| compound | case | method | remark | thickness above which it is more stable than the rutile (P42/mnm) phase (at that phase's density) [nm] |
|---|---|---|---|---|
| free film of brookite (Pbca) TiO2 | Δμ_H2O = -1.0 eV relative to a free H2O molecule at 0 K, bulk and surface energies only | LDA on r²SCAN+rVV10 geometries | the same calculation in r2SCAN+rVV10 missed its lab check; probably wrong, as the bulk phases come out in the wrong order; rough under about 2 nm | 0.72 |